Simulation summary

CsVS3 (P-1, #2), Ba-for-Cs substitution (Ba_Cs), 16.7% Ba | GGA-PBEsol | unit-cell parameter a 5.800 Å | lattice constant b 7.165 Å | c 7.442 Å | average distance from the impurity site to the 8 nearest atoms 3.308 Å | per-atom volume change ΔV/V0 -2.750 %
Ir2CoAl4 (R-3m), neutral Al vacancy (11-fold site), 28-atom cell, from the pure elements | PET-OMat-S (machine-learned potential) | formation energy 3.46 eV